2H-MoS2 [P63/mmc], Ti on Mo's site; HSE06; net spin moment (charge 0) 0 μB; net spin moment (charge -1) 1 μB; net spin moment (charge -2) 0 μB
alpha-alumina, defect pair of a Hf substitutional on Al and a Hf substitutional on Al; HSE06 (remark: some electrons of Hf_Al–Hf_Al(-3) may be the host's own); net spin moment (charge -3) 1 μB
monoclinic gallium oxide, defect pair of a Ge substitutional on Ga and a C substitutional on O; HSE06; net spin moment (charge +1) 0 μB; net spin moment (charge 0) 1 μB; net spin moment (charge -1) 0 μB
wurtzite aluminum nitride, defect pair of a Li substitutional on Al and a C substitutional on N; HSE06 (remark: C_N–Li_Al(+2) has rearranged away from the named sites; C_N–Li_Al can rearrange into a lower defect); net spin moment (charge +2) 1 μB